{"formula": "hexagonal PRbZn", "sg": "P63/mmc, hexagonal", "case": "(11-20) face, 6.1 Å film", "xc": "optPBE-vdW", "remark": "doubtful: it includes the strain energy of another functional's geometry", "γ_surf [J/m²]": 0.53}
{"formula": "AgCrTiS4", "sg": "P2", "case": "Ta substituting for Ti (site 2 of 2), 1 in 4", "xc": "DFT (PBEsol)", "calculated highest occupied to lowest unoccupied eigenvalue gap [eV]": 0.000}
{"formula": "rhombohedral CGaTi2", "sg": "R-3m, rhombohedral", "case": "(11-20) face, 9.1 Å film", "xc": "MS1", "remark": "doubtful: it includes the strain energy of another functional's geometry", "γ_surf [J/m²]": 2.57}
{"formula": "InGaP2", "sg": "Cm", "case": "(010) surface, 6.0 Å film", "xc": "DFT (PBEsol)", "γ_surf [J/m²]": 0.80}
{"formula": "orthorhombic FrH5Rb4", "sg": "Immm, orthorhombic", "xc": "HISS", "calculated Eg^dir [eV]": 3.896}
{"formula": "cubic Ba4Bi3LiO12", "sg": "Im-3m, cubic", "xc": "MACE-MPA-0+D3(BJ) (machine-learned potential)", "mean atomic volume [Å³/atom]": 15.6}
{"formula": "tetragonal GaHfV", "sg": "I4/mmm, tetragonal", "case": "Mn incorporated on the vanadium sublattice, 1 in 10", "xc": "r2SCAN meta-GGA", "ΔE_sub [eV]": 0.52}
{"formula": "orthorhombic F7FrY2", "sg": "Cmmm, orthorhombic", "xc": "MS-PBEl", "calculated max. energy gap near EF [eV]": 7.260, "calculated highest occupied to lowest unoccupied eigenvalue gap [eV]": 7.260}
{"formula": "monoclinic O2Si", "sg": "P21/c, monoclinic", "case": "Ga incorporated on the Si sublattice (site 3 of 4), 1 in 16", "xc": "DFT (PBEsol)", "ΔE_sub [eV]": 5.88}
{"formula": "SrMg2AuGa", "sg": "I4mm", "case": "(100) surface, 4.4 Å film", "xc": "HSE06 hybrid DFT", "DOS within ~0.2 eV of EF [states/eV per atom]": 0.552}
{"formula": "triclinic N2Zr5", "sg": "P-1, triclinic", "xc": "r2SCAN+D3(BJ)-ATM", "DOS within ~0.4 eV of EF [states/eV per atom]": 0.637}
{"formula": "monoclinic LaNi2O4", "sg": "C2/c, monoclinic", "xc": "PBEsol+DMFT", "max. long-lived d moment (PM state) [μB]": 1.454, "largest unscreened (instantaneous) d-shell local moment [μB]": 1.658}
{"formula": "Sc2Cr2CSi2", "sg": "C2/m", "case": "(010) surface, 8.6 Å film", "xc": "DFT-LDA", "DOS within ~0.2 eV of EF [states/eV per atom]": 0.688}
{"formula": "monoclinic Mo2Se7Ta2Te", "sg": "Pm, monoclinic", "xc": "HISS", "DOS within ~0.4 eV of EF [states/eV per atom]": 0.368}
{"formula": "monoclinic S8SnTi2W", "sg": "C2/m, monoclinic", "case": "neutral Sn-on-Ti antisite, 36-atom cell", "xc": "HSE06 hybrid DFT", "DOS within ~0.4 eV of EF [states/eV per atom]": 0.234}
{"formula": "CrTa2NbC4", "sg": "R3m", "case": "Hf substituting for Nb, 1 in 4", "xc": "DFT (PBEsol)", "DOS within ~0.4 eV of EF [states/eV per atom]": 0.437, "spin polarisation in the vicinity of the Fermi level [%]": 20.31, "total magnetization of the cell [μB]": 6.345, "largest on-site spin moment [μB]": 1.557}
{"formula": "tetragonal Cd2Hg2Se5Zn", "sg": "I-4m2, tetragonal", "case": "(100) face, 8.5 Å film", "xc": "HISS", "calculated Eg^dir [eV]": 1.964}
{"formula": "orthorhombic CrHf2N4Zr", "sg": "Pmmm, orthorhombic", "xc": "AM05", "total magnetic moment per atom [μB/atom]": 0.32}
{"formula": "orthorhombic Al2GaNP2", "sg": "Imm2, orthorhombic", "xc": "DFT (PBEsol)", "mean atomic volume [Å³/atom]": 16.7}
{"formula": "orthorhombic CrIr2Rh", "sg": "Ama2, orthorhombic", "case": "(010) face, 9.3 Å film", "xc": "DFT-LDA", "remark": "doubtful: it includes the strain energy of another functional's geometry", "γ_surf [J/m²]": 3.40}
{"formula": "tetragonal LaSi4Sr", "sg": "I-4m2, tetragonal", "case": "neutral Sr vacancy defect, 30-atom cell", "xc": "r2SCAN+SOC", "DOS within ~0.4 eV of EF [states/eV per atom]": 0.286}
{"formula": "Pd2NiAu", "sg": "P4/mmm", "xc": "optB86b-vdW", "DOS within ~0.2 eV of EF [states/eV per atom]": 1.064, "⟨vF⟩ [10⁵ m/s]": 2.857, "spin polarisation in the vicinity of the Fermi level [%]": -67.37, "largest on-site spin moment [μB]": 0.848}
{"formula": "monoclinic Br2OY2", "sg": "C2/m, monoclinic", "case": "sheet, 2 layers", "xc": "r2SCAN+D3(BJ)", "mean nearest-neighbour distance [Å]": 2.487, "thickness d from the bottommost to the topmost atom [Å]": 16.62, "average interlayer spacing [Å]": 9.864}
{"formula": "monoclinic InPRb", "sg": "C2/m, monoclinic", "case": "(010) face, 8.3 Å film", "xc": "r2SCAN+rVV10+SOC", "γ_surf [J/m²]": 0.62}